Calculated properties

Formula  Space group  Method  Electron effective mass [m0]
tetragonal CdGeK2Te4  I-4, no. 82  hybrid DFT (HSE06)  1.94
monoclinic AgBrCaI2  C2, no. 5  hybrid DFT (HSE06)  0.28
ScAlPAs  P-4m2  DFT (r2SCAN)  0.50
trigonal SSe2Sr3  P-3m1, no. 164  hybrid DFT (HSE06)  0.39